Simulation summary

- ScMn2Ge2 (I4/mmm): r2SCAN unscreened free-electron (Drude) plasma energy 2.44 eV, lowest plasmon energy 16.92 eV, solar energy absorption of an opaque layer 49 %, VLT (10 nm film) 26 %, mean imaginary dielectric constant ε₂ due to interband transitions at wavelengths of 800 to 2500 nm 27
- InSc<sub>2</sub> (#194): r2SCAN unscreened free-electron (Drude) plasma energy 2.56 eV, smallest principal Drude plasma energy ħω_p 2.23 eV, lowest plasmon energy 13.16 eV, −Re(ε)/Im(ε) at a wavelength of 633 nm 0.00, solar energy absorption of an opaque layer 49 %, VLT (10 nm film) 33 %
- Mo3AlB4 (Pmmm): r2SCAN unscreened free-electron (Drude) plasma energy 4.59 eV, smallest principal Drude plasma energy ħω_p 2.76 eV, lowest plasmon energy 23.69 eV, solar energy absorption of an opaque layer 44 %, VLT (10 nm film) 17 %, spectral width of the hyperbolic regime 0.00 eV
- MnNi<sub>5</sub> (#65): r2SCAN unscreened free-electron (Drude) plasma energy 5.52 eV, smallest principal Drude plasma energy ħω_p 5.32 eV, lowest plasmon energy 11.58 eV, −Re(ε)/Im(ε) at a wavelength of 633 nm 0.31, solar energy absorption of an opaque layer 34 %, VLT (10 nm film) 19 %
- ScHfZn6 (Amm2): r2SCAN unscreened free-electron (Drude) plasma energy 4.54 eV, smallest principal Drude plasma energy ħω_p 3.67 eV, lowest plasmon energy 14.08 eV, −Re(ε)/Im(ε) at a wavelength of 633 nm 0.29, solar energy absorption of an opaque layer 40 %, VLT (10 nm film) 28 %
- Y2Zn (I4/mmm): r2SCAN unscreened free-electron (Drude) plasma energy 2.59 eV, lowest plasmon energy 12.61 eV, −Re(ε)/Im(ε) at a wavelength of 633 nm 0.11, solar energy absorption of an opaque layer 45 %, VLT (10 nm film) 32 %, mean imaginary dielectric constant ε₂ due to interband transitions at wavelengths of 800 to 2500 nm 34
- CrFe<sub>2</sub>NPt (#123): r2SCAN unscreened free-electron (Drude) plasma energy 3.38 eV, smallest principal Drude plasma energy ħω_p 2.97 eV, lowest plasmon energy 20.70 eV, −Re(ε)/Im(ε) at a wavelength of 633 nm 0.24, solar energy absorption of an opaque layer 41 %, VLT (10 nm film) 24 %
- B<sub>2</sub>TaZr (#38): r2SCAN unscreened free-electron (Drude) plasma energy 4.82 eV, smallest principal Drude plasma energy ħω_p 3.42 eV, lowest plasmon energy 21.12 eV, solar energy absorption of an opaque layer 48 %, VLT (10 nm film) 27 %, spectral width of the hyperbolic regime 0.14 eV
- Ge<sub>4</sub>Zr<sub>5</sub> (#193): r2SCAN unscreened free-electron (Drude) plasma energy 3.06 eV, smallest principal Drude plasma energy ħω_p 2.40 eV, lowest plasmon energy 17.48 eV, solar energy absorption of an opaque layer 48 %, VLT (10 nm film) 23 %, spectral width of the hyperbolic regime 0.00 eV
- InMg<sub>11</sub>Y (#12): r2SCAN unscreened free-electron (Drude) plasma energy 4.43 eV, smallest principal Drude plasma energy ħω_p 3.89 eV, lowest plasmon energy 11.13 eV, −Re(ε)/Im(ε) at a wavelength of 633 nm 1.1, solar energy absorption of an opaque layer 23 %, VLT (10 nm film) 17 %
- BaSn4Bi2 (C2/m): r2SCAN+rVV10 unscreened free-electron (Drude) plasma energy 4.86 eV, smallest principal Drude plasma energy ħω_p 4.66 eV, lowest plasmon energy 12.34 eV, −Re(ε)/Im(ε) at a wavelength of 633 nm 0.52, solar energy absorption of an opaque layer 29 %, VLT (10 nm film) 15 %
- BCuTa<sub>4</sub> (#124): r2SCAN unscreened free-electron (Drude) plasma energy 3.73 eV, smallest principal Drude plasma energy ħω_p 3.02 eV, lowest plasmon energy 20.99 eV, −Re(ε)/Im(ε) at a wavelength of 633 nm 0.00, solar energy absorption of an opaque layer 40 %, VLT (10 nm film) 22 %